First-principles data

Experiment gives CuI (F-43m) a band gap of 3.1 eV (approximate value). hybrid DFT (HSE06) predicts that β-CuI (space group P-3m1) has a calculated bandgap energy of 3.00 eV.
anisotropic Eliashberg theory in r2SCAN gives LiSn2As2 (space group R-3m) an anisotropic Eliashberg Tc (r2SCAN) of 2.7 K.
r2SCAN+rVV10 gives rhombohedral Cr2S3 (space group R-3) a conduction-band effective mass of 1.03 mₑ.
DFT (r2SCAN) gives Ca2H2Te (space group P-3m1) a magnetic moment of 0.00 μB/atom.
r2SCAN+D4 predicts that LiBiTe2 (space group R-3m) has a mass per unit volume of 6.65 g/cm3 and a decomposition energy ΔEd (compound minus competing phases) of 10 meV per atom.
DFT-PBE predicts that Na2LiTl2 (space group I4/mmm) has a cell volume per atom of 27.3 Å³ per atom.
r2SCAN+rVV10 gives LaCoC (space group P42/mmc) a magnetic moment of 0.00 μB/atom.
DFT (r2SCAN) predicts that CsPd4PTe2 (space group P4/mmm) has a ΔEf of -0.54 eV atom⁻¹.
DFT (r2SCAN) predicts that ScCuAsBr (space group P-3m1) has a cell volume per atom of 21.7 Å³ per atom.
DFT (r2SCAN) predicts that BaCa2Ti2H14 (space group I4/mmm) has a calculated bandgap energy of 1.73 eV.
r2SCAN, of the electrons alone, at long wavelengths predicts that Cd2Nb2O7 (space group Ima2) has a n of 2.359 and a Δn of 0.060.
a calculation of effective masses (r2SCAN on HSE06's structure, without spin-orbit coupling) predicts that BaCuSbSe3 (space group P21/m) has an effective hole mass mh* along the direction of smallest mass of 0.44 mₑ, an energy separation between the highest and second-highest valence bands at the VBM k-point of 0.52 eV, a smallest splitting between the lowest and next conduction bands near the conduction band minimum of 0.57 eV, a minimum splitting between the top two valence bands near the VBM of 0.20 eV and a direction-averaged effective mass of electrons or holes, whichever is heavier (r2SCAN) of 1.28 mₑ.
DFT (r2SCAN) predicts that rhombohedral CsGeCl3 has a magnetic moment of 0.00 μB/atom.
r2SCAN, for the best-conducting or the mean polarisation predicts that Ca3YTe4 (space group Pm-3m) (wavelength: 633, thickness: 10) has an energy of the first plasmon for the polarisation of highest conductivity or averaged over polarisations of 1.33 eV.
r2SCAN+rVV10 gives Na3PbSb3Te7 (space group R3) an electron density-of-states effective mass of 1.77 mₑ, a smallest principal value of the conduction-band effective mass tensor of 0.18 mₑ, a heaviest principal electron mass of 0.30 mₑ, a CB to CB+1 separation ΔE at the CBM k-point of 0.26 eV, a density of states effective mass of holes mdh of 0.92 mₑ and an effective hole mass mh* along the direction of smallest mass of 0.35 mₑ.
DFT-PBEsol gives W2Ir3Zn (space group P-6m2) an electron-phonon resistivity at 300 K of 9.5 μΩ·cm.